Calculated properties

* MgInSe2I (P2/m): PET-OMat-S+D3(BJ) (machine-learned potential) volume 28 Å³ per atom